Simulation summary

rev-vdW-DF2 gives freestanding 1T-PtS2 monolayer with one Bi adatom (remark: depends on the cell's size; not checked against measurements) a formation energy when neutral (from solid Bi) of 1.61 eV.

r2SCAN+rVV10 gives N-doped m-Hf0.5Zr0.5O2 (P21/c), 9.38% of anion sites substituted, with 4.69% compensating O vacancies (stress-free, Hf16Zr16O55N6 SQS supercell, one configuration) (remark: not checked against measurements) a calculated band gap (counting any defect levels) of 3.8 eV.

harmonic transition-state theory on RPBE//rev-vdW-DF2 gives the reaction CH3CH(CH3)OH* → CH3C(CH3)OH* + H* on Rh(111) precovered with 9.9 CO per nm² (1.01 nm² cell) (remark: the barrier may be too low, as DFT didn't follow the whole path; may be too fast, as any rise to the separated fragments isn't counted; the reactant is unbound in this method, so this means little) a log10 of the forward rate constant in s⁻¹ (200 °C) of 4.0, a log10 of the forward rate constant in s⁻¹ (300 °C) of 5.6 and a log10 of the forward rate constant in s⁻¹ (400 °C) of 6.7.

r2SCAN with HSE06 band edges gives the Cl_{i} defect in AlAs (aluminium arsenide) (best-case growth conditions for incorporation, μ_Cl = -1.96 eV with the elemental standard state as zero) (remark: a lower state may be missing; not checked against measurements) a formation energy with Fermi level at valence band top (charge +1) of 2.33 eV, a formation energy with Fermi level at valence band top (charge 0) of 4.26 eV, a formation energy with Fermi level at valence band top (charge -1) of 4.56 eV and a formation energy with Fermi level in mid gap of 3.38 eV.